{"compound": "LiK₅O₂S", "space_group": "P4/mmm", "method": "r²SCAN+rVV10", "cell volume per atom [Å³ per atom]": 26}